First-principles data

Calculations on substitutional N at the O site in a-InGaZnO with In:Ga:Zn = 2:2:1 (parent site O, CN = 3: Ga (1.86 Å), In (2.09 Å), In (2.23 Å)) with HSE06 (remark: a learned potential made the glass; not checked against measurements, and a related check on crystals missed; one site in one model; includes a lasting rearrangement of the glass) yield a (−/+) thermodynamic transition level above the valence band edge of 1.80 eV. Calculations on Ti in an interstitial position (Ti_i) in HZO (P-1, triclinic) (atomically ordered alloy) with r2SCAN with HSE06 band edges (remark: a lower state may be missing; less sure for a partly filled d or f shell; an unsure finite-size correction; the host's gap may be too narrow) yield a (3+/4+) thermodynamic transition level above the valence band edge of 2.43 eV and a (3+/4+) thermodynamic transition level below the conduction band edge of 2.95 eV. With DD-r2SCAN, we obtain for Au on Zr's site in monoclinic ZrO2 (P21/c) (in its lowest form at each charge) (remark: not checked against measurements) a (−/+) thermodynamic transition level above the valence band edge of 1.72 eV, a pressure derivative of the (+1/-1) level position above the valence-band maximum of 10 meV/GPa and a pressure coefficient of the (+1/-1) transition level relative to the conduction band, as depth below the CBM of -8 meV/GPa. With DD-r2SCAN, we obtain for Ge incorporated on the N sublattice (Ge_N) in hexagonal gallium nitride (minimum-energy configuration at every charge state) (remark: not checked against measurements) a (−/0) thermodynamic transition level above the valence band edge of 2.14 eV, a pressure derivative of the (0/-1) level position above the valence-band maximum of 8 meV/GPa and a pressure coefficient of the (0/-1) transition level relative to the conduction band, as depth below the CBM of 30 meV/GPa. Calculations on Ir incorporated on the Hf sublattice (Ir_Hf) in baddeleyite-type hafnium oxide (spin-polarized, total moment 1 μB at charge state -2 and 0 μB at charge state -3) with HISS (remark: one charge is never the lowest (negative U); this method missed its lab check) yield a (3−/2−) thermodynamic transition level above the valence band edge of 4.96 eV and a (3−/2−) thermodynamic transition level below the conduction band edge of 1.62 eV. Calculations on Au incorporated on the Ti sublattice (Au_Ti) in anatase (titanium dioxide) with HSE06 (remark: spin-orbit coupling matters here, and is left out; less sure for a partly filled d or f shell; the host's gap is unsure) yield a (−/+) thermodynamic transition level above the valence band edge of 1.99 eV, a (−/+) thermodynamic transition level below the conduction band edge of 1.69 eV, a (3−/−) thermodynamic transition level above the valence band edge of 2.75 eV and a (3−/−) thermodynamic transition level below the conduction band edge of 0.93 eV. With HISS, we obtain for S on Si's site next to interstitial H in diamond cubic Si (Fd-3m) (net spin 0 μB at charge +1 and 1 μB at charge 0) (remark: depends on the cell's size; this method missed its lab check) a (0/+) thermodynamic transition level above the valence band edge of 1.39 eV and a (0/+) thermodynamic transition level below the conduction band edge of 0.03 eV. With DD-r2SCAN, we obtain for Fe in an interstitial position (Fe_i) in 4H-silicon carbide (P6_3mc, hexagonal) (spin-polarized, total moment 2 μB at charge state 0 and 1 μB at charge state -1) a (−/0) thermodynamic transition level above the valence band edge of 2.80 eV and a (−/0) thermodynamic transition level below the conduction band edge of 0.70 eV. Calculations on Ti interstitial impurity inside a free-standing trigonal-prismatic (2H) MoTe2 monolayer with dielectric-dependent range-separated hybrid r2SCAN (remark: such values missed their lab check) yield a (0/+) thermodynamic transition level above the valence band edge of 0.27 eV, a (0/+) thermodynamic transition level below the conduction band edge of 1.63 eV, a position of the +1/0 defect transition level relative to E_vac of -5.13 eV, a (−/0) thermodynamic transition level above the valence band edge of 1.57 eV, a (−/0) thermodynamic transition level below the conduction band edge of 0.33 eV and a position of the 0/-1 defect transition level relative to E_vac of -3.83 eV. With r2SCAN with HSE06 band edges, we obtain for Ru in an interstitial position (Ru_i) in B4 zinc oxide (remark: a lower state may be missing; less sure for a partly filled d or f shell; the host's gap may be too narrow) a (+/2+) thermodynamic transition level above the valence band edge of 2.12 eV, a (+/2+) thermodynamic transition level below the conduction band edge of 0.42 eV, a (0/+) thermodynamic transition level above the valence band edge of 2.42 eV and a (0/+) thermodynamic transition level below the conduction band edge of 0.12 eV. Calculations on Ta incorporated on the La sublattice (Ta_La) in A-type lanthanum oxide with HSE06 (remark: spin-orbit coupling matters here, and is left out; less sure for a partly filled d or f shell; r2SCAN misplaces the host's 4f levels; the host's gap may be too narrow) yield a (0/2+) thermodynamic transition level above the valence band edge of 4.31 eV, a (0/2+) thermodynamic transition level below the conduction band edge of 0.96 eV, a (2−/0) thermodynamic transition level above the valence band edge of 4.71 eV and a (2−/0) thermodynamic transition level below the conduction band edge of 0.56 eV. Calculations on an adatom of Cu on free-standing monolayer 2H-WS2 with r2SCAN+rVV10 + SOC (remark: such values missed their lab check) yield a (0/+) thermodynamic transition level above the valence band edge of 0.99 eV, a (0/+) thermodynamic transition level below the conduction band edge of 0.72 eV, a position of the +1/0 defect transition level relative to E_vac of -4.74 eV, a (−/0) thermodynamic transition level above the valence band edge of 2.08 eV, a (−/0) thermodynamic transition level below the conduction band edge of -0.37 eV and a position of the 0/-1 defect transition level relative to E_vac of -3.64 eV.